Computed values

With EAM (force field), we obtain for the (001) surface plane of orthorhombic PdTa4 (space group #69) (11.1 Å film) a surface energy of 1.96 J/m2.
Calculations on the (100) surface plane of tetragonal Ni4YSb2 (space group #136) (11.1 Å film) with r2SCAN meta-GGA yield a surface energy of 1.19 J/m2.
With r2SCAN+rVV10, we obtain for the (110) surface plane of half-Heusler CdNaAs (9.2 Å film) a surface energy of 0.51 J/m2.
With DFT (PBEsol), we obtain for the (11-20) surface of LuAuSi (space group P-6m2) (4.3 Å film) a surface energy of 1.59 J/m2.
Calculations on the (001) surface plane of tetragonal IrHf2 (space group #139) (5.2 Å film) with r2SCAN meta-GGA yield a surface energy of 2.28 J/m2.
With r2SCAN meta-GGA, we obtain for the (001) surface plane of tetragonal PdV (space group #129) (17.8 Å film) a surface energy of 1.78 J/m2.
Calculations on the (100) surface plane of orthorhombic Ba3SiCl2 (space group #71) (9.4 Å film) with HSEsol (remark: doubtful: it includes the strain energy of another functional's geometry) yield a surface energy of 0.54 J/m2.
With SevenNet-l3i5 (machine-learned potential), we obtain for the (001) surface plane of orthorhombic CoNbGe (space group #62) (14.2 Å film) a surface energy of 2.06 J/m2.